DFT results

MnMgSb2S4Br2 [C2/m]; r2SCAN+rVV10; Bader volume averaged over Mg sites: 5.8 Å³; Bader volume averaged over Mn sites: 11.7 Å³; Bader volume averaged over Sb sites: 21.6 Å³; Bader volume averaged over S sites: 25.5 Å³; Bader volume averaged over Br sites: 33.7 Å³
In2Au9Cu [P4/mmm]; r²SCAN; E_f: -0.08 eV per atom